Calculations on triclinic MnAm(SeO₃)₂Cl [P1̄] with r2SCAN+U yield a Bader volume averaged over Mn sites of 11.0 Å3, a Bader volume averaged over Am sites of 17.4 Å3, a Bader volume averaged over Se sites of 17.1 Å3, a Bader volume averaged over Cl sites of 29.6 Å3 and a Bader volume averaged over O sites of 14.3 Å3.
With r²SCAN, we obtain for monoclinic LaMoO₄Cl (lanthanum chloride molybdate) [C2/m] an energy above the convex hull of 21 meV/atom, a cohesive energy of the solid of 5.94 eV atom⁻¹ and a crystallographic density Dx of 4.05 g cm⁻³.
Calculations on SrNi2Zn [R-3m] with r²SCAN (remark: metallic, and in good metals electrons carry most of the heat) yield a bulk-to-shear modulus ratio of 2.23, a P-wave velocity VP of 4.38 km s⁻¹, a transverse speed of sound of 2.32 km s⁻¹, a Debye-averaged speed of sound of 2.59 km s⁻¹, a Debye temperature θD of 288 K and a κL,min of 0.70 W/m·K.
With r²SCAN, we obtain for monoclinic TaMo₃ [P2₁/m] an unscreened Drude plasma energy of 6.48 eV, a minimum unscreened plasma energy over polarizations of 6.25 eV, a lowest plasmon energy ħω_pl of 10.99 eV, a plasmonic quality factor −ε1/ε2 at 633 nm of 0.05, a solar-weighted absorptance of an optically thick sample of 34 % and a daylight transmittance of a 10 nm film of 16 %.
Calculations on orthorhombic ScHfZn₃ [Cmcm] with r²SCAN yield a magnitude of e²qQ/h at the Hf site of 1773 MHz and a highest zero-field quadrupole resonance frequency of the Hf nuclei of 378 MHz.
With r2SCAN+U, we obtain for monoclinic BaSrCrO₄ [P2₁/m] a 44 component of the elastic stiffness tensor in Voigt notation of 18.2 GPa, a 55 component of the elastic stiffness tensor in Voigt notation of 36.4 GPa, a 66 component of the elastic stiffness tensor in Voigt notation of 5.9 GPa, a 15 component of the elastic stiffness tensor in Voigt notation of -25.1 GPa, a 25 component of the elastic stiffness tensor in Voigt notation of -1.7 GPa and a 35 component of the elastic stiffness tensor in Voigt notation of -5.1 GPa.
Calculations on C9H15NO3 [P21] with r2SCAN+rVV10 yield a volume per atom of 8 Å^3/atom.
Calculations on cubic DySb (dysprosium monoantimonide) [Pm3̄m] with r2SCAN+rVV10 yield a bare plasma frequency ωpl of 3.91 eV, a √⟨v_F²⟩ of 5.68 ×10⁵ m/s and a bulk resistivity × electron mean free path of 19.7 ×10⁻¹⁶ Ω m².